Simulation summary

When the (100) facet of TbRh2Ge2 (space group I4/mmm, No. 139) (6.1 Å film) is calculated with HSE06 hybrid DFT, the calculated band gap is 0.00 eV.
When the (100) facet of Pd2Al (space group Pnma, No. 62) (10.8 Å film) is calculated with v2-sregTM, the work function is 4.33 eV.
When Te substituting for Al in AlN (space group F-43m) (1 in 27) is calculated with r2SCAN meta-GGA (remark: doubtful: the moment doesn't fit the electron count, so bands are partly filled on this k-mesh), the net spin moment of the cell is 0.556 μB and the largest spin moment on one atom is 0.063 μB.
When the (010) facet of TaSn2 (space group Fddd, No. 70) (4.9 Å film) is calculated with r²SCAN+SOC (remark: doubtful: it includes the strain energy of another functional's geometry), the surface energy is 1.17 J/m².
When the (0001) surface of ScPt3Ga3 (space group R-3) (11.7 Å film) is calculated with HISS, the work function is 2.91 eV.
When a substitutional Sn dopant in alpha-bismuth (1 in 32) is calculated with HSE06 hybrid DFT (remark: doubtful: it includes the strain energy of another functional's geometry), the substitution energy is 0.37 eV.
When In2Ga4Te3S3 (space group Cm, No. 8) is calculated with r²SCAN+D3(BJ)-ATM, the mean electron mass is 0.32 electron masses.
We ran r2SCAN meta-GGA on ScB4 (space group P4/mbm, No. 127) and found that its volume is 9.4 Å³ per atom.
We ran r2SCAN meta-GGA on Sr2CuS3 (space group Immm, No. 71) and found that its density is 3.915 g/cm³, its mean distance to the nearest neighbour is 2.535 Å, its lattice constant a is 4.073 Å, its lattice constant b is 4.669 Å, its lattice constant c is 14.94 Å and its mean distance from S to its nearest neighbour is 2.312 Å.
When Mg2AuGaSe4 (space group I-42m) is calculated with DFT-LDA, the mean electron mass is 0.08 electron masses.
When Sr4Zn4BiAs3F4 (space group I4mm, No. 107) is calculated with GGA-PBEsol (remark: doubtful), the hole mass (harmonic mean over directions) is 0.285 m_e.
When substitutional C on the Se site in zinc-blende ZnSe (space group F-43m, No. 216) (25% C) is calculated with WC, the calculated widest gap near the Fermi level is 1.474 eV and the calculated gap between filled and empty levels is 0.000 eV. Experimentally, undoped ZnSe (cubic, F-43m) has a band gap of 2.6 eV.
When the (010) facet of Ga3Al2As3Sb2 (space group Cm, No. 8) (8.3 Å film) is calculated with HSE06 hybrid DFT, the mean distance to the nearest neighbour is 2.482 Å, the distance between the film's outermost nuclei is 7.003 Å and the shortest distance between two atoms is 2.427 Å.
When the (100) facet of CaRh2GaSi (space group P4/nmm, No. 129) (4.1 Å film) is calculated with r2SCAN meta-GGA, the surface energy is 1.41 J/m².
When the (11-20) surface of Al2B2P3Sb (space group R3m) (5.5 Å film) is calculated with GGA-PBEsol, the surface energy is 0.97 J/m².
When FePdSb4 (space group P21/c, No. 14) is calculated with PET-OMat-S (machine-learned potential), the shear modulus (Hill average) is 25.22 GPa, the Young's modulus (Hill average) is 68.16 GPa, the Poisson's ratio (Hill average) is 0.351, the longitudinal speed of sound in a polycrystal is 3.689 km/s, the transverse speed of sound in a polycrystal is 1.766 km/s and the elastic Debye temperature is 210.3 K.
When the (100) facet of Ag3Cu4 (space group I4/mmm, No. 139) (7.1 Å film) is calculated with DFT-LDA, the work function is 4.45 eV.
We ran GGA-PBEsol on Ni2ZnAl2 (space group P-3m1) and found that its density of states within about 0.2 eV of the Fermi level is 0.415 states/eV per atom, its shear modulus (Hill average) is 71.06 GPa, its Young's modulus (Hill average) is 182.3 GPa, its elastic constant C11 is 226.2 GPa, its elastic constant C12 is 107.4 GPa and its elastic constant C13 is 75.82 GPa.
We ran r2SCAN meta-GGA on NbVB (space group I4/mmm, No. 139) and found that its energy of formation is -0.62 eV per atom.
When the (010) facet of MgSiPAs (space group Cc, No. 9) (12.4 Å film) is calculated with mTASK, the ionization potential is 5.50 eV.
When PtPd2Te6 (space group P-3m1, No. 164) is calculated with r2SCAN meta-GGA, the density of states within about 0.4 eV of the Fermi level is 0.434 states/eV per atom.
When ScAlAs2S8 (space group P-4, No. 81) is calculated with HSE06 hybrid DFT, the volume is 26.3 Å³ per atom.
When substitutional Bi on the Y site in YB6 (yttrium hexaboride) (space group Pm-3m, No. 221) (1 in 8) is calculated with HSE06 hybrid DFT, the substitution energy is 6.67 eV.
We ran BEEF-vdW on the (001) facet of D011 nickel trialuminide (7.2 Å film) and found that its work function is 4.29 eV.
When substitutional B on the Ge site in stannite copper zinc germanium sulfide (1 in 4) is calculated with r2SCAN meta-GGA, the substitution energy is 0.39 eV.
We ran GGA-PBEsol on the (100) surface of Mg4Rh3Cu (space group I4/mmm) (6.6 Å film) and found that its density of states within about 0.2 eV of the Fermi level is 0.585 states/eV per atom.
When AuCu3 (space group Pmmm, No. 47) is calculated with r2SCAN meta-GGA, the energy of formation is -0.02 eV per atom. As measured, AuCu3 (phase not stated) has a formation enthalpy of -27.5 kJ/mol (298 K).
We ran GGA-PBEsol on a neutral P monovacancy (site 3 of 8) in In3Al5P8 (space group R3m, No. 160) (48-atom cell, from the pure elements) and found that its defect formation energy is 2.40 eV.
When Nb5W4Mo (space group P4/mmm, No. 123) is calculated with GGA-PBEsol, the bulk modulus is 246 GPa.
We ran HSE06 hybrid DFT on YSc4Pd5 (space group P4/mmm, No. 123) and found that its density of states within about 0.2 eV of the Fermi level is 0.430 states/eV per atom.
When substitutional Sn on the Nb site in Zr2Nb3Fe (space group R-3m, No. 166) (1 in 12) is calculated with HSE06 hybrid DFT, the density of states within about 0.4 eV of the Fermi level is 0.585 states/eV per atom.
We ran r²SCAN+rVV10 on substitutional N on the Se site (site 2 of 3) in TiMo3S5Se3 (space group Cm, No. 8) (1 in 6) and found that its density of states within about 0.4 eV of the Fermi level is 0.337 states/eV per atom.